DFT results

PET-MAD-S 1.6 (machine-learned potential) run on MgAsPN4 in Cc finished: K0 = 98 GPa
MS0 run on ordered Ta0.5Nb0.5F4 in Cmmm (remark: doubtful: the gap is so narrow that the bands may be inverted) finished: electron band mass = 0.44 m₀
DD-PBE0+SOC run on Rb2BiSbO4 in C2 finished: calculated energy band gap = 3.83 eV
DFT-HSE06 run on V4GaGe in P4/mmm finished: c33 = 322.6 GPa, c44 = 107.6 GPa, Hill-averaged Poisson ratio = 0.288, polycrystalline longitudinal elastic wave velocity vl = 6.646 km s⁻¹, transverse sound velocity vt of the polycrystalline aggregate = 3.626 km s⁻¹, θD^el = 506.6 K